Calculated properties

With r²SCAN, we obtain for oxygen-vacancy–hydrogen complex near the amorphous SiO2/amorphous InGaZnO4 interface (model no. 2) (3.4 Å from interface 2 on the amorphous InGaZnO4 side) (remark: one site in one model; the glass itself may hold the carrier; the passivant doesn't stay bonded at the defect; includes a wider rearrangement of the stack; its depth differs with its charge; the same calculation in HSE06 missed its lab check) a transition level above valence band of amorphous InGaZnO4 (+3/+1) of 1.28 eV.
Calculations on an O vacancy with added S near the interface of amorphous Al2O3 on amorphous InGaZnO4 (0.4 Å into the amorphous Al2O3 from interface 2) with TASK (remark: one site in one model; one charge is only metastable; the glass itself may hold the carrier; the defect moves or rebonds away from this site; includes a wider rearrangement of the stack; the same calculation in HSE06 missed its lab check) yield a transition level above valence band of amorphous InGaZnO4 (+3/+2) of -0.48 eV.